Simulation summary

We ran DFT-r2SCAN on an O atom (bonded to 4 In; 3.96 Å from the defect) at an O vacancy holding one H (charge -1; as H on metal; the missing O was bonded to 3 In; nearest metals In at 2.1 Å, In at 2.1 Å, In at 3.1 Å, In at 3.6 Å and Ga at 3.7 Å) in amorphous In-Ga-Zn-O (In:Ga:Zn = 10:1:1) (remark: not checked against measurements; a learned potential made the glass; it may ionize in a larger cell; metals trap two of the electrons, and in HSE06 such forms are almost never as stable as charge +1; includes a lasting rearrangement of the glass; without the cell's charged background, about 0.2 eV higher per unit of positive charge; with the core hole its sign may differ) and found that its O 1s BE shift (initial state only) vs. mean O BE of the defect-free film is -0.07 eV and its defect-induced initial-state shift in the O 1s binding energy of the same atom is -0.10 eV.
We ran DFT-r2SCAN on an O atom (bonded to 1 In, 1 Ga and 2 Zn; 2.87 Å from the defect) at an O vacancy (charge +2; the missing O was bonded to 2 In and 2 Zn; nearest metals In at 2.4 Å, Zn at 2.4 Å, Zn at 2.5 Å, In at 2.7 Å and Ga at 3.4 Å) in amorphous InGaZnO4 with a low mass density of 5.24 g cm⁻³ (remark: not checked against measurements; a learned potential made the glass; without the cell's charged background, about 0.2 eV higher per unit of positive charge; with the core hole its sign may differ) and found that its O 1s BE shift (initial state only) vs. mean O BE of the defect-free film is 0.31 eV and its defect-induced initial-state shift in the O 1s binding energy of the same atom is 0.43 eV.
When an O atom (neighbours Ga at 1.83 Å (which has 4 O), Ga at 1.83 Å (4 O), Ga at 2.08 Å (5 O)) in amorphous gallium zinc oxide with an atomic Ga:Zn ratio of 1:2 (quenched sample no. 1, free of defects) is calculated with DFT-r2SCAN (remark: not checked against measurements; a learned potential made the glass), the O 1s BE shift (initial state only) vs. mean O BE of the defect-free film is 0.09 eV.
When an O atom (bonded to 1 In and 2 Zn; to 1 In, 1 Ga and 1 Zn without the defect; 2.44 Å from the defect) at an O vacancy holding one H (charge -1; as H on metal; the missing O was bonded to 2 Ga and 1 Zn; nearest metals Ga at 1.6 Å, Zn at 2.0 Å, In at 3.0 Å, Zn at 3.2 Å and Zn at 3.4 Å) in amorphous In-Ga-Zn-O (In:Ga:Zn = 1:1:2) is calculated with DFT-r2SCAN (remark: not checked against measurements; a learned potential made the glass; it may ionize in a larger cell; metals trap two of the electrons, and in HSE06 such forms are almost never as stable as charge +1; includes a lasting rearrangement of the glass; without the cell's charged background, about 0.2 eV higher per unit of positive charge; with the core hole its sign may differ), the O 1s BE shift (initial state only) vs. mean O BE of the defect-free film is -0.75 eV and the defect-induced initial-state shift in the O 1s binding energy of the same atom is -0.45 eV.
We ran DFT-r2SCAN on an O atom (bonded to 3 In and 1 Zn; 3.59 Å from the defect) at interstitial H (charge -1; as a hydroxyl; nearest metals Zn at 2.4 Å, Zn at 2.5 Å, In at 2.5 Å, In at 2.6 Å and In at 2.7 Å) in amorphous In-Zn oxide (In:Zn = 1:1) (remark: not checked against measurements; a learned potential made the glass; it may ionize in a larger cell; metals trap two of the electrons, and in HSE06 such forms are almost never as stable as charge +1; includes a lasting rearrangement of the glass; without the cell's charged background, about 0.2 eV higher per unit of positive charge; with the core hole its sign may differ) and found that its O 1s BE shift (initial state only) vs. mean O BE of the defect-free film is -0.15 eV and its defect-induced initial-state shift in the O 1s binding energy of the same atom is -0.13 eV.
We ran DFT-r2SCAN on an O atom (bonded to 2 Ga; to 3 Ga without the defect; 1.59 Å from the defect) at interstitial H (charge -1; as a hydroxyl; nearest metals Ga at 2.2 Å, Ga at 2.7 Å, Ga at 3.0 Å, Ga at 3.2 Å and Ga at 3.3 Å) in amorphous Ga2O3 (remark: not checked against measurements; a learned potential made the glass; metals trap two of the electrons, and in HSE06 such forms are almost never as stable as charge +1; includes a lasting rearrangement of the glass; without the cell's charged background, about 0.2 eV higher per unit of positive charge; with the core hole its sign may differ) and found that its O 1s BE shift (initial state only) vs. mean O BE of the defect-free film is -1.33 eV and its defect-induced initial-state shift in the O 1s binding energy of the same atom is -1.28 eV.
When an O atom (bonded to 3 In and 1 Zn; 2.67 Å from the defect) at an O vacancy holding one H (charge -1; as H on metal; the missing O was bonded to 1 In, 1 Ga and 2 Zn; nearest metals In at 1.4 Å, In at 2.1 Å, In at 2.1 Å, Zn at 3.0 Å and Ga at 3.4 Å) in amorphous In-Ga-Zn-O (In:Ga:Zn = 4:2:3) is calculated with DFT-r2SCAN (remark: not checked against measurements; a learned potential made the glass; metals trap two of the electrons, and in HSE06 such forms are almost never as stable as charge +1; without the cell's charged background, about 0.2 eV higher per unit of positive charge; with the core hole its sign may differ), the O 1s BE shift (initial state only) vs. mean O BE of the defect-free film is -0.26 eV and the defect-induced initial-state shift in the O 1s binding energy of the same atom is 0.09 eV.
When an O atom (bonded to 4 Zn; 3.06 Å from the defect) at an O vacancy (charge 0; the missing O was bonded to 1 Ga and 3 Zn; nearest metals Zn at 1.5 Å, Zn at 1.6 Å, Zn at 1.9 Å, Ga at 2.6 Å and Zn at 3.1 Å) in amorphous In-Ga-Zn-O (In:Ga:Zn = 1:3:6) is calculated with DFT-r2SCAN (remark: not checked against measurements; a learned potential made the glass; includes a lasting rearrangement of the glass; with the core hole its sign may differ), the O 1s BE shift (initial state only) vs. mean O BE of the defect-free film is -0.07 eV and the defect-induced initial-state shift in the O 1s binding energy of the same atom is -0.18 eV.
When an O atom (bonded to 1 In, 1 Ga and 1 Zn; 3.10 Å from the defect) at an O vacancy (charge 0; the missing O was bonded to 1 In, 1 Ga and 2 Zn; nearest metals Zn at 1.5 Å, Ga at 1.7 Å, In at 1.9 Å, Zn at 2.6 Å and Zn at 3.6 Å) in amorphous In-Ga-Zn-O (In:Ga:Zn = 2:1:2) is calculated with DFT-r2SCAN (remark: not checked against measurements; a learned potential made the glass; with the core hole its sign may differ), the O 1s BE shift (initial state only) vs. mean O BE of the defect-free film is -0.20 eV and the defect-induced initial-state shift in the O 1s binding energy of the same atom is -0.11 eV.
When an O atom (neighbours Zn at 2.01 Å (which has 4 O), In at 2.15 Å (5 O), In at 2.16 Å (6 O), Zn at 2.18 Å (5 O)) in amorphous In-Ga-Zn oxide (In:Ga:Zn = 1:1:4) (defect-free, quenched sample 2) is calculated with DFT-r2SCAN (remark: not checked against measurements; a learned potential made the glass), the O 1s BE shift (initial state only) vs. mean O BE of the defect-free film is -0.37 eV.
We ran DFT-r2SCAN on an O atom (bonded to 2 Ga and 1 Zn; 3.64 Å from the defect) at an O vacancy (charge +2; the missing O was bonded to 2 In and 1 Zn; nearest metals In at 2.5 Å, In at 2.5 Å, Zn at 2.6 Å, Ga at 2.7 Å and Ga at 3.4 Å) in amorphous In-Ga-Zn-O (In:Ga:Zn = 2:1:1) (remark: not checked against measurements; a learned potential made the glass; without the cell's charged background, about 0.2 eV higher per unit of positive charge; with the core hole its sign may differ) and found that its O 1s BE shift (initial state only) vs. mean O BE of the defect-free film is 0.25 eV and its defect-induced initial-state shift in the O 1s binding energy of the same atom is -0.26 eV.
We ran DFT-r2SCAN on an O atom (bonded to 2 In, 1 Ga and 1 Zn; 2.95 Å from the defect) at interstitial H (charge -1; as H on metal; nearest metals Zn at 1.7 Å, Ga at 1.9 Å, Zn at 2.6 Å, Ga at 2.9 Å and In at 3.0 Å) in amorphous In-Ga-Zn-O (In:Ga:Zn = 1:2:1) (remark: not checked against measurements; a learned potential made the glass; usually not the lowest form at this charge; includes a lasting rearrangement of the glass; without the cell's charged background, about 0.2 eV higher per unit of positive charge; with the core hole its sign may differ) and found that its O 1s BE shift (initial state only) vs. mean O BE of the defect-free film is 0.19 eV and its defect-induced initial-state shift in the O 1s binding energy of the same atom is -0.11 eV.